PBEsol gives Sn2GeSi (P-4m2) a formation energy per atom of 0.08 eV atom⁻¹.
WC gives ordered NiSe0.5S0.5 (R3m, no. 160) (superlattice with 1/1 periodicity) a density of states N(E) averaged over approximately E_F ± 0.4 eV of 0.560 states/eV per atom.
vdW-DF gives a sheet of WSeTe (two layers, turned 180°, Te over a hollow) (remark: doubtful) an EA of 4.75 eV.
PET-OMAD-S (machine-learned potential) gives Al1 Cu1 Pt2 (P4/mmm, no. 123) a volume per atom of 13.6 Å³ per atom.